Computed values

ordered CoGe₁.₅Si₀.₅ [#39]; DFT (r2SCAN); density of states within about 0.4 eV of the Fermi energy 0.358 states/eV per atom
Bi₂U [#129]; DFT (r2SCAN) (remark: not the ground state); density of states within about 0.4 eV of the Fermi energy 1.366 states/eV per atom; spin polarization around the Fermi energy 56.25 %; largest local spin magnetic moment μ_spin 2.439 μB [measured: ordered moment 2.1 μB (Cu2Sb type, for U, neutron diffraction)]
Cu₃Ag₅ [#99], Zn-for-Cu substitution (ZnCu) (site 1 of 3), substituted fraction x = 1/12; DFT (PBEsol); density of states within about 0.4 eV of the Fermi energy 0.284 states/eV per atom
Hf5Ti2C7 [C2/m], neutral C vacancy (site 4 of 4), 42-atom cell; DFT (PBEsol); density of states within about 0.4 eV of the Fermi energy 0.190 states/eV per atom
AlCu₃Ca₂Ge₄ [#115], neutral Cu on the Ge site (CuGe) (site 1 of 3), 30-atom host supercell; DFT (PBEsol); density of states within about 0.4 eV of the Fermi energy 0.278 states/eV per atom
TaSi3C4 [P3m1], N substituting for C (site 3 of 4), 1 in 16; DFT (PBEsol) (remark: doubtful: the average over energy may be far from the value at the Fermi level itself, and can even change the other way); density of states within about 0.4 eV of the Fermi energy 0.332 states/eV per atom
Pt₉Sc₂Y [#123], W-for-Sc substitution (WSc), substituted fraction x = 1/4; r2SCAN+rVV10; density of states within about 0.4 eV of the Fermi energy 0.469 states/eV per atom
Bi₃InTe₄ [#139], neutral vacancy on the Te sublattice (VTe) (next to 4 Bi and 2 In), 40-atom host supercell; LAK (remark: doubtful); density of states within about 0.4 eV of the Fermi energy 0.382 states/eV per atom